Calculated properties

Task: estimate the DFT (PBE) result for Sn2GeSiO8 (C2) (-1.5% biaxial strain in the (001) plane).
Answer: calculated minimum direct energy gap 2.712 eV

Task: estimate the PBEsol+D3(BJ) result for BaCaCu2O4 (Amm2) (at 8 GPa).
Answer: density of states within about 0.2 eV of the Fermi energy 0.187 states/eV per atom

Q: What does DFT-LDA give for ordered Sn0.5Ge0.5Se (Pmc2_1) (-4.5% uniaxial strain along [100])?
A: The wavenumber of the lowest-lying optical phonon at the Brillouin zone centre (negative if imaginary) is 33.42 cm⁻¹.

Task: estimate the PET-OMAD-S (machine-learned potential) result for NbTi2CN2 (Amm2) (-0.5% biaxial strain in the (100) plane).
Answer: E_strain 0.924 meV/atom and mean biaxial stress (tension positive) -3.086 GPa